DFT results

Task: estimate the r2SCAN+rVV10 result for strontium tin bromide (SrSn3Br8) [R-3m, rhombohedral].
Answer: electron eff. mass (ab plane) 0.44 m_e and c-axis electron effective mass 11 m_e

Q: What does r²SCAN give for lithium tantalum fluoride (LiTaF6) [R-3, rhombohedral]?
A: The electron eff. mass (ab plane) is 33 m_e and the c-axis electron effective mass is 23 m_e.